First-principles data

| crystal | system | functional | remark | core-level Ru 3d5/2 binding energy (from the Fermi level, calibrated to one measured line) [eV] | core-level Ru 3d5/2 binding-energy shift (relative to the substrate's own line) [eV] |
|---|---|---|---|---|---|
| clean Ru(0001) surface | surface Ru atom (bonded to 9 Ru, and to C of the adsorbate; 0.1 Å above the adsorbate-free surface's top heavy atom) beside intact adsorbed hexafluoroacetylacetone (enol), coverage 0.99 per nm² | RPBE ΔSCF on r2SCAN+rVV10 geometries | its lab check passed, but had no case like this | 279.63 | -0.36 |